ordered Si₀.₅Ge₀.₅ (space group P-6m2), (0001) plane strained biaxially by +1%
functional: LDA
energy difference ΔE with respect to the unstrained lattice: 2.653 meV/atom
avg. in-plane stress (+ = tension): 2.034 GPa

NiCu2 (space group C2/m), on the lattice of PtCu2
functional: SevenNet-0 (machine-learned potential)
lowest zone-center optical phonon frequency (negative if imaginary): 66.45 cm⁻¹

Zn₃Hg₃SeTe₅ (space group P3m1), pressure: 1.5 GPa
functional: r2SCAN
remark: without LO-TO splitting
highest Γ-point phonon frequency: 223 cm⁻¹

ScGe₂SbSe₂S₃ (space group Cm)
functional: r2SCAN
CBM effective mass: 0.39 mₑ